Simulation summary

| formula | symmetry | case | theory | result |
|---|---|---|---|---|
| monoclinic PdNiSi<sub>2</sub> | #11 | - | PBE | a-axis lattice constant 5.400 Å; unit-cell parameter b 3.437 Å; c-axis length 5.899 Å |
| SnGeSi8 | P1 | - | AM05 | calculated band-gap energy 0.48 eV |
| tetragonal Co<sub>2</sub>Ag | #139 | - | PET-OMat-S (machine-learned potential) | bulk modulus 131 GPa |
| RuPtGeSi | P21 | - | PET-OMAD-S (machine-learned potential) | ΔE<sub>f</sub> -0.49 eV per atom |
| 6R-tantalum(IV) sulfide | - | neutral sulfur vacancy (site 1 of 4), supercell of 24 atoms, under tantalum-rich conditions | r2SCAN+rVV10 | defect formation enthalpy ΔH<sub>f</sub> 1.69 eV |
| hexagonal LuCo<sub>3</sub>B<sub>2</sub> | #191 | - | r2SCAN | D(E) averaged from about 0.4 eV below to about 0.4 eV above E<sub>F</sub> 0.522 states/eV per atom |
| tetragonal LaCo<sub>2</sub>Ge<sub>2</sub> | #139 | (101) face, film thickness 11.4 Å | revPBE | surface energy σ 1.36 J/m^2 |
| PtS2 | P-3m1 | sheet, 1 layer | PBE+D3(BJ) | calculated lowest direct band-gap energy E<sub>dir</sub> 1.919 eV |